1. InGaZnO4 (IGZO) (space group P2/m), migration of the Br interstitial, with its cations ordered, path: the lowest for long-range travel along one line, charge +1: r2SCAN meta-GGA (remark: a rival form or path lies close; not checked against measurements) migration volume (positive if pressure raises the barrier) -2.3 Å³, slope of the migration barrier with tensile biaxial strain in the (001) plane 203 meV/%, slope of the migration barrier with tensile strain under uniaxial stress along [100] 167 meV/%
2. hydroxylated m-HfO2(-111) with terminal and bridging OH coverages of 2.3 and 2.3 nm⁻², N atom (in C6H18HfN3; bonded to 2 C and Hf, and to Hf of the surface; one of 2 alike) of reacted Hf(NMe2)4 (split into C6H18HfN3 (on Hf and O) and C2H7N (with H from the slab, with no bond to the surface)), areal coverage of 0.76 per square nanometer: HSE06 ΔSCF on r2SCAN+rVV10 geometries (remark: not checked against measurements; other products may be lower) core-level N 1s binding-energy shift (relative to N bonded to 2 C and Hf in gaseous Hf(NMe2)4) 0.16 eV
3. IrH(PF3)* → Ir(PF3)* + H* on Al/Ir-terminated IrAl(110): optB88-vdW//rev-vdW-DF2 (remark: the same calculation in rev-vdW-DF2 missed its lab check) activation barrier from the adsorbed reactant 0.44 eV
4. CHNH2 adsorbed on Ru(10-11): RPBE//rev-vdW-DF2 (remark: the same calculation in rev-vdW-DF2 missed its lab check) formation energy (against CH4(g), NH3(g) and H2(g)) 1.12 eV
5. the gas-phase dissociative electron attachment e⁻ + TeO2Cl2 → TeOCl2⁻ + O: r2SCAN-D4//ωB97X-D3(BJ) (remark: not checked against measurements) thermochemical threshold energy at 0 K -0.69 eV
6. second intermediate in the aqueous cleavage of the Si-N bond of Si(NHSiH3)3-NH2 (a cluster model of silicon nitride) by HF with H3PO4, 3 further explicit waters, etchant at 1 mol/L, its parts already together, associative path; at this point: adduct: ωB97M-V/SMD//B3LYP-D4 Si-N Wiberg bond order (bond to the leaving group) 0.42, intrinsic atomic orbital charge on the central Si 1.71 e, intrinsic atomic orbital charge on the leaving N -0.77 e, Si-O Wiberg bond order (new bond) 0.52
7. previously adsorbate-free (100) face of MgO loaded with 5.7 HBr per square nanometer, reaction HBr(g) → HBr(surface, split or whole), surface area of 1.41 nm² per cell: r2SCAN+rVV10 (remark: not checked against measurements; a rebuilt layer, which a real surface needn't reach) mean reaction energy (from zero up to this coverage) -1.38 eV, mean reaction energy (from 2.8 per nm² up to this coverage) -1.30 eV
8. O vacancy in TaC(001)/m-HfO2(001)/TaC(001), interface 2, m-HfO2 side, 6.3 Å from the electrode's surface plane, site bonded to 3 Hf, 7.5×10¹³ /cm²: HSE06 hybrid DFT (remark: one site in one model) charge state at the electrode's Fermi level 0.00 e, number of Bader electrons that the electrode gains from the defect 0.00, shortest distance across the vacancy, Hf-Hf 3.31 Å
9. reaction Cu(acac)2* → Cu(acac)* + acac* on Al-terminated θ-CuAl2(001) precovered with 1.1 acac per nm², 1.83 nm² cell, acac: acetylacetonate: rev-vdW-DF2 (remark: this method missed its lab check on clean surfaces' barriers; the barrier may be far too high, as the path may not begin at the reactant's lowest pose; the surface itself rearranges; the clean surface's value is doubtful; it binds differently on the clean surface) energy of the transition state less that on the clean surface, both relative to the gas 0.58 eV
10. gaseous GeF2(OH)2⁻, doublet, anion of: difluorodihydroxygermane: ωB97X-D3(BJ) Ge-F distance (center to ligand) 1.873 Å, Ge-O distance (center to ligand) 1.816 Å, F-Ge-F angle 171 degrees, smallest F-Ge-O angle 92 degrees, largest F-Ge-O angle 94 degrees, O-Ge-O angle 109 degrees
11. nitrogen at the Σ13 (320)[001] symmetric tilt boundary of face-centered cubic Cu, area per solute atom of 0.69 nm²: DFT (PBEsol) (remark: the same calculation in r2SCAN missed its lab check) segregation energy from an interstitial site in bulk Cu (negative if bound) (most stable site) -0.79 eV
12. orthorhombic CuS (space group Cmcm), r2SCAN structure, axes a < b < c: LAK mean Fermi velocity 5.08 ×10⁵ m/s